First-principles data

MACE-MPA-0 (machine-learned potential) run on Nb2GaC MAX phase [P63/mmc], +1.5% biaxial strain in the (0001) plane finished: strain energy = 5.049 meV/atom, average in-plane normal stress (+ tensile, − compressive) = 3.558 GPa
PBEsol+D3(BJ) run on Hg2STe [P-4m2], +1% biaxial strain in the (001) plane finished: strain energy = 0.607 meV/atom, average in-plane normal stress (+ tensile, − compressive) = 0.376 GPa
DFT-PBEsol run on monoclinic Ta2WO8 [Cm], (001) plane strained biaxially by +2.25%, remaining dimensions unchanged finished: strain energy = 23.99 meV/atom, average in-plane normal stress (+ tensile, − compressive) = 11.82 GPa
r²SCAN+D4 run on monoclinic KAgO2 [C2/c], (001) plane strained biaxially by +1.5%, remaining dimensions unchanged finished: strain energy = 1.669 meV/atom, average in-plane normal stress (+ tensile, − compressive) = 0.890 GPa
DFT (r2SCAN) run on monoclinic Ga2O3, -2% uniaxial deformation along [010] finished: strain energy = 3.893 meV/atom, longitudinal stress in uniaxial tension (+) or compression (−) = -6.001 GPa
PET-OMat-S (machine-learned potential) run on monoclinic AuAlS2 [C2/c], (001) in-plane biaxial strain of -1.5% finished: strain energy = 3.227 meV/atom, average in-plane normal stress (+ tensile, − compressive) = -1.748 GPa
DFT-PBEsol run on cubic InN, -2.4% uniaxial deformation along [111] finished: strain energy = 5.567 meV/atom, longitudinal stress in uniaxial tension (+) or compression (−) = -4.695 GPa
DFT (LDA) run on monoclinic GaAlS2Se [Cm], (100) in-plane biaxial strain of -0.5% finished: strain energy = 0.343 meV/atom, average in-plane normal stress (+ tensile, − compressive) = -0.515 GPa
DFT-PBEsol run on Hg2MgZn3S6 [Cm], +4.5% shear strain between [001] and [010] finished: strain energy = 2.916 meV/atom, stress in shear = 0.958 GPa
DFT-PBEsol run on rhombohedral CsLaIn2I6 [R3], (0001) plane strained biaxially by +1.6%, remaining dimensions unchanged finished: strain energy = 1.853 meV/atom, average in-plane normal stress (+ tensile, − compressive) = 0.371 GPa
DFT (LDA) run on ilmenite CdSnO3 [R-3], +0.75% uniaxial deformation along [11-20] finished: strain energy = 0.402 meV/atom, longitudinal stress in uniaxial tension (+) or compression (−) = 1.350 GPa
PET-MAD-S 1.6+D3(BJ) (machine-learned potential) run on monoclinic MgV2O6 [C2/m], (001) in-plane biaxial strain of -0.8% finished: strain energy = 0.430 meV/atom, average in-plane normal stress (+ tensile, − compressive) = -0.598 GPa
PET-OMat-S (machine-learned potential) run on orthorhombic AlBP2 [Pmn21], +2.25% axial strain along [100] at fixed cross-section finished: strain energy = 4.891 meV/atom, longitudinal stress in uniaxial tension (+) or compression (−) = 4.313 GPa
PET-OMAD-S (machine-learned potential) run on BePbSb2 [I-42d], +2% biaxial strain in the (100) plane, other dimensions held finished: strain energy = 6.736 meV/atom, average in-plane normal stress (+ tensile, − compressive) = 1.817 GPa
hybrid DFT (HSE06) run on tetragonal ScZrTaO6 [P42nm], (001) in-plane biaxial strain of -2.4% (remark: doubtful: two programs disagree under PBEsol) finished: strain energy = 16.61 meV/atom
PET-OMAD-S (machine-learned potential) run on MgAl2O4 [Cmcm], +0.75% uniaxial strain along [100] finished: strain energy = 0.666 meV/atom, longitudinal stress in uniaxial tension (+) or compression (−) = 3.294 GPa